[r²SCAN+rVV10 with HSE06 band edges] BaSrTi2O6(110) (I4mm) [perovskite (100)]/BiI3(01-12) (R-3) heterojunction (remark: this method missed its lab check): conduction band offset Ec(BaSrTi2O6) − Ec(BiI3) = -0.25 eV
[r²SCAN+rVV10 with HSE06 band edges] CsPbF3(100) (Pm-3m)/CaHBr(001) (P4/nmm) heterojunction (remark: this method missed its lab check): conduction band offset Ec(CsPbF3) − Ec(CaHBr) = 0.73 eV
[r²SCAN+rVV10 with HSE06 band edges] BiI3(01-12) (R-3)/CdSe(10-10) (P6_3mc) heterojunction (remark: this method missed its lab check): conduction band offset Ec(BiI3) − Ec(CdSe) = 0.03 eV
[r²SCAN+rVV10 with HSE06 band edges] P4/nmm PbClF(001) on Fm-3m MgO(100) (remark: this method missed its lab check): conduction band offset Ec(PbClF) − Ec(MgO) = -4.34 eV